Simulation summary

Rh$_{2}$Sb(1 0 0) surface [Pnma, no. 62], 5.7 Å film by DFT-r2SCAN => average nearest-neighbor distance 2.582 Å, distance between the top and bottom atomic planes of the slab 4.188 Å, min. internuclear distance 2.513 Å
BaPPd(11-20) surface [P6$_{3}$/mmc, no. 194], 6.2 Å film by DFT-r2SCAN => average nearest-neighbor distance 2.653 Å, distance between the top and bottom atomic planes of the slab 4.431 Å, min. internuclear distance 2.320 Å
Ta$_{5}$Ti$_{2}$(1 0 0) surface [I4/mmm, no. 139], 8.2 Å film by DFT-r2SCAN => average nearest-neighbor distance 2.757 Å, distance between the top and bottom atomic planes of the slab 6.455 Å, min. internuclear distance 2.720 Å
C$_{2}$Y$_{3}$, slab cut parallel to the (11-20) plane, about 7 Å thick, with Lu for the outermost Y by DFT-PBEsol => average nearest-neighbor distance 2.246 Å, thickness between the outermost atoms 5.278 Å, nearest-neighbour distance from a substitution site to the rest of the slab 2.192 Å
Cd$_{2}$SSe(1 1 0) surface [I4$_{1}$/amd, no. 141], 7.8 Å film by DFT-r2SCAN => average nearest-neighbor distance 2.594 Å, distance between the top and bottom atomic planes of the slab 6.262 Å, min. internuclear distance 2.555 Å
Al$_{3}$RhRu$_{2}$(10-10) surface [P-3m1, no. 164], 7.3 Å film by DFT-r2SCAN => average nearest-neighbor distance 2.514 Å, distance between the top and bottom atomic planes of the slab 5.924 Å, min. internuclear distance 2.493 Å
TiPd5Cu2 [I4/mmm], (100) surface, 3.9 Å film by DFT-r2SCAN => average nearest-neighbor distance 2.512 Å, distance between the top and bottom atomic planes of the slab 2.905 Å, min. internuclear distance 2.441 Å
WMo2Ru3 [P-6m2], (11-20) surface, 4.1 Å film by DFT-r2SCAN => average nearest-neighbor distance 2.520 Å, distance between the top and bottom atomic planes of the slab 2.538 Å, min. internuclear distance 2.453 Å